We ran ωB97M-V/SMD//B3LYP-D4 with no outer waters on aqueous [TeF2(OH)2] (seesaw, singlet) and found that its E_HOMO is -11.307 eV, its orbital energy of the possibly diffuse LUMO is 0.228 eV, its continuum solvation free energy ΔG_solv is -84.3 kJ/mol and its dipole moment μ is 4.65 D.